Compound; Symmetry; Functional; Result
Zn3Ga2; No. 166; r2SCAN meta-GGA; "lightness (L*) 96; CIELAB a* (+ red, − green) 0.00; CIELAB b* 0.00; colour coordinate C* (CIELAB) 0.00"
NaAgRe2O8; No. 12; r²SCAN+rVV10 shifted to the HSE06 gap; "589 nm index of refraction with vibration direction nearly normal to (001) 1.95; refractive index for 589 nm light polarised parallel to the b-axis 2.08; index of refraction at 589 nm along a principal axis tilted 3° from a 2.13"